First-principles data

KSmPdO$_3$ [#12] | DFT (r2SCAN) | O 2p PDOS per atom integrated over occupied states: 5.0 | VBM-referenced center of mass of the occupied O 2p partial DOS: -2.88 eV
C$_9$H$_{18}$N$_4$O$_2$ [#2] | r2SCAN+rVV10 | average Bader volume of C: 7.2 Å^3 | average Bader volume of H: 5.7 Å^3 | average Bader volume of O: 17.3 Å^3 | average Bader volume of N: 12.8 Å^3